Calculated properties

When tetragonal LaCuIn₃ in I4mm, No. 107 is calculated with GGA-PBEsol, the bulk modulus is 72 GPa.